1. CaCuAs (space group P63/mmc): DFT-r2SCAN vibrational free energy F_vib at T = 50 K 28 meV/atom, vibrational free energy F_vib at T = 100 K 25 meV/atom, vibrational free energy F_vib at T = 200 K 5 meV/atom, vibrational free energy F_vib at T = 298 K -26 meV/atom, vibrational free energy F_vib at T = 600 K -163 meV/atom, vibrational free energy F_vib at T = 1000 K -405 meV/atom
2. NiCoP4O12 (space group C2/c): r2SCAN+U vibrational free energy F_vib at T = 50 K 97 meV/atom, vibrational free energy F_vib at T = 100 K 96 meV/atom, vibrational free energy F_vib at T = 200 K 89 meV/atom, vibrational free energy F_vib at T = 298 K 76 meV/atom, vibrational free energy F_vib at T = 600 K 6 meV/atom, vibrational free energy F_vib at T = 1000 K -138 meV/atom